First-principles data

## Si at the Σ13(510)[001] symmetric tilt GB in bcc W, 1.3 at/nm² of solute
RPBE results
remark: the same calculation in r2SCAN missed its lab check
most negative segregation energy among the sites, from the most stable site in bulk W (negative = attractive): -1.89 eV